LiTiO<sub>2</sub> (space group R3m, no. 160) | PBEsol | formation energy from the elements: -2.65 eV/atom